unsupported 5-cation-layer (111) slab cleaved from ferroelectric o-Hf0.5Zr0.5O2 (Pca21), polar axis c, Hf and Zr in alternate planes, with 1 × (O replaced by 2 F) on each face per 45 Å² cell; r2SCAN+rVV10 (remark: not checked against measurements); average M–O_3c bond length on the negative polar face: 2.13 angstrom; avg. O Bader charge (bound to 3 cations, negative polar face): -1.32 e; average M–O_4c bond length on the negative polar face: 2.20 angstrom; avg. O Bader charge (bound to 4 cations, negative polar face): -1.35 e
a free-standing (101) film of 8 cation layers cut from polar orthorhombic (Pca21) ZrO2, polar axis c, with 4 H2O taken up on each face per 37 Å² cell; r2SCAN+rVV10 (remark: not checked against measurements; it may have no barrier to the lower form; only metastable); avg. O bond length (O CN = 3, positive polar face): 2.09 angstrom; average q_Bader of O bound to 3 cations (P+ face): -1.33 e; d_avg(OH–cation) for 1-coordinate OH at the positive polar surface: 2.10 angstrom; avg. Bader partial charge of OH (bound to 1 cation, positive polar surface): -0.70 e; mean length of the bonds from OH to its 2 coordinating metal ions at the positive polar termination: 2.16 angstrom; avg. Bader partial charge of OH (bound to 2 cations, positive polar surface): -0.69 e